r2SCAN+rVV10//rev-vdW-DF2 gives the cleavage of one H atom from adsorbed CH$_3$CH$_2$CH$_2$CH to form CH$_3$CH$_2$CH$_2$C* and H* on the Sc/Si termination of ScSi(010) (axes chosen so that c < a < b) (remark: not checked against measurements; the program warned about an electronic state) a reaction energy (each species adsorbed separately) of -0.17 eV.
HSE06 ΔSCF on r2SCAN+rVV10 geometries predicts that an O atom (in CO2; bonded to C, and to Hf of the surface) of reacted CO2 (turned into CHO3 (with OH from the slab, on Hf)) on a-HfO$_2$ functionalized with OH at 6.7 groups/nm² (coverage 0.84 per nm²) (remark: its lab check passed, but had no case like this; one small patch, and a learned potential made the glass; other products may be lower) has a core-level O 1s binding energy (from the vacuum level of the adsorbate-free surface, calibrated to one measured line) of 536.27 eV and a core-level O 1s binding-energy shift (relative to the substrate's own line) of 1.92 eV.
CCSD(T)//PBE0-D3(BJ) gives the gas-phase reaction Hf(NMe2)(OMe)3 → Hf(NMe2)(OMe)2 + OMe (remark: not checked against measurements) a bond dissociation enthalpy at 298 K of 495.3 kJ/mol.
r²SCAN predicts that the Σ25 (710)[001] symmetric tilt grain boundary in bcc Ta (remark: not checked against measurements) has a work of separation of 4.37 J/m².
r²SCAN predicts that an O atom (bonded to 1 In, 1 Ga and 2 Zn; 2.99 Å from the defect) at interstitial H (charge +1; as a hydroxyl; nearest metals Ga at 2.4 Å, Zn at 2.5 Å, Zn at 2.7 Å, Zn at 2.8 Å and Ga at 3.0 Å) in amorphous InGaZnO$_4$ (a-InGaZnO$_4$) (remark: such values missed their lab check; a learned potential made the glass) has a quadrupole coupling C_Q of ¹⁷O of -2.43 MHz and a field-gradient asymmetry η of 0.86.
rev-vdW-DF2 gives CH$_2$CH on the mixed nitrogen/titanium-terminated TiN (100) surface a shortest bond from adsorbate C to surface Ti of 2.16 Å, a longest C-H bond length within the adsorbate of 1.11 Å and a C-C bond length within the adsorbate of 1.34 Å.
r2SCAN+rVV10//rev-vdW-DF2 predicts that the surface reaction CHCH(CH)O_ads → CHCH(C)O_ads + H_ads on single-crystal Ir(211) (remark: not checked against measurements) has a reaction energy (each species adsorbed separately) of -0.14 eV.
r²SCAN gives cleavage on the (211) plane of cubic table salt in Fm$\bar{3}$m (cut between atomic planes 1.14 Å apart, with Na and Cl outermost on both sides) a rigid separation energy (at a rigid opening of 1.05 Å) of 0.511 J/m², a rigid separation energy (at a rigid opening of 1.4 Å) of 0.715 J/m², a rigid separation energy (at a rigid opening of 1.9 Å) of 0.955 J/m², a rigid separation energy (at a rigid opening of 2.6 Å) of 1.188 J/m², a rigid separation energy (at a rigid opening of 3.6 Å) of 1.369 J/m² and a rigid separation energy (rigidly separated, far apart) of 1.536 J/m².